Simulation summary

| compound | case | theory | remark | initial-state Ge 2p binding-energy shift from the perfect crystal (one atom 0.0 Å from the defect's centre) [eV] | initial-state Ge 2p binding-energy shift from the perfect crystal (mean over 3 atoms 2.4 Å from the defect's centre) [eV] | initial-state Ge 2p binding-energy shift from the perfect crystal (one atom 3.4 Å from the defect's centre) [eV] | initial-state Ge 2p binding-energy shift from the perfect crystal (mean over 3 atoms 3.6 Å from the defect's centre) [eV] | initial-state Ge 2p binding-energy shift from the perfect crystal (mean over 3 atoms 4.2 Å from the defect's centre) [eV] | initial-state Ge 2p binding-energy shift from the perfect crystal (mean over 3 atoms 4.6 Å from the defect's centre) [eV] |
|---|---|---|---|---|---|---|---|---|---|
| diamond-cubic germanium | F–H complex (F_i–H_i), at the measured lattice, charge 0 | DFT (r2SCAN) | such values missed their lab check; one k-point can split like atoms by about 0.3 eV | 0.19 | -0.09 | 0.03 | -0.08 | -0.10 | 0.05 |